Computed values

## Sc₄CoSb₄ (P4̄3m)
r2SCAN results
shear modulus G: 38 GPa
tensile modulus: 97 GPa

## Ba₁₆O₁₅(O₂) (I4/mmm)
r2SCAN results
B0: 74 GPa

## RuInSi2P5 (P1)
r2SCAN results
formation energy per atom: -0.29 eV/atom

## LaB₂C₂(102) surface (P4/mbm)
r2SCAN results
surface energy γ: 1.73 J/m2